First-principles data

Formula, Case, Theory, Remark, Result
"amorphous Si3N4 with 4.3 NH2 and 4.3 NH per nm², carrying the product of Ru(chd)(CO)3 → Ru(chd)(CO)2* + CO", "H2 adsorbed, 1.16 nm² cell", r2SCAN+rVV10, not checked against measurements; one patch of a glass that a learned potential made; the slab has a lower form, E_ads of the molecule (negative = bound) -0.19 eV
amorphous InGaZnO4 with 6.9 OH per nm², "O atom (bonded to C, and to Ga of the surface) of intact adsorbed CO2, coverage 0.86 per nm²", r2SCAN on r2SCAN+rVV10 geometries, "one small patch, and a learned potential made the glass; the surface is metastable, as it has a lower form; at best metastable, as a reacted form is lower; a bond of the surface opens", "ground-state q_Bader(O) -1.23 e; Bader charge on O in the core-hole state, including the charge of the hole -0.70 e; number of electrons gained by the adsorbate on core-hole formation from Bader analysis, which overestimates the charge transfer 0.36"
"AlN(10-10), with one OH on each top Al and one H on each top N, after adsorbing 2.2 HCl per nm²", 0.93 nm² cell, rev-vdW-DF2//r2SCAN+rVV10, "a rebuilt layer, which a real surface needn't reach; the starting surface has a lower form", "E_vac(modified) − E_vac(unmodified), each relative to the potential deep in the slab 1.49 eV"
Si DB backed by three N atoms near the interface of Si3N4 with the polar faces of GaN, "5.1 Å into the amorphous Si3N4 from interface 2, the N face, (000-1), of GaN against Si3N4, total charge 0, reaction: Si• + HF → Si-F + H", r²SCAN, "one path at one site in one model; a higher saddle may be missing; more than one step, with one saddle converged; not checked against measurements", activation energy of the reverse reaction 0.51 eV